Simulation summary

Formula & Space group & Method & Remark & Polycrystalline shear wave velocity [km/s] & Elastic Debye temperature θ$_D$ [K] \\
\hline
TaV$_2$Ni & #40 & PET-OMat-S (machine-learned potential) & - & 2.915 & 402.4 \\
AlVNb$_2$O$_8$ & #8 & PET-OMat-S (machine-learned potential) & - & 3.896 & 555.0 \\
Sc$_4$Hf$_4$Co$_3$IrCu$_4$ & #215 & PET-OMat-S (machine-learned potential) & - & 2.173 & 285.7 \\
Mn$_2$AgAl$_3$ & #123 & GGA-PBEsol & - & 3.153 & 437.7 \\
Li$_3$Ca$_2$Sc$_3$ & #38 & r²SCAN & - & 2.482 & 277.5 \\
AgAu3Hg4Se3S & P1 & PET-MAD-S 1.6 (machine-learned potential) & - & 0.807 & 91.48 \\
MnPd$_3$Al$_4$ & #123 & GGA-PBEsol & - & 2.953 & 413.0 \\
Pd3RhNi & Cm & SevenNet-l3i5 (machine-learned potential) & - & 2.250 & 310.6 \\
Y$_5$GaGe$_3$ & #8 & MACE-MPA-0 (machine-learned potential) & - & 2.862 & 326.0 \\
Mg$_2$ZnCd$_2$HgTe$_6$ & #8 & PET-OMat-S+D3(BJ) (machine-learned potential) & - & 1.532 & 159.8 \\
Pt$_4$Ag$_2$SeS$_5$ & #8 & PET-OMat-S+D3(BJ) (machine-learned potential) & - & 1.690 & 214.8 \\
AlNbO4 & C2/c & GGA-PBEsol & - & 4.265 & 673.5 \\
CdBiS$_2$Cl & #12 & GGA-PBEsol & - & 1.880 & 218.9 \\
Sc$_5$Co$_4$Sn & #123 & r²SCAN & doubtful: it relaxed to a cell whose proportions differ from the given one's by over 8% & 3.169 & 407.0 \\
PdCuAgAu5 & C2/c & PET-OMAD-S (machine-learned potential) & - & 1.398 & 187.5 \\
AlGa$_2$PAs$_2$ & #12 & r²SCAN & - & 2.362 & 301.3 \\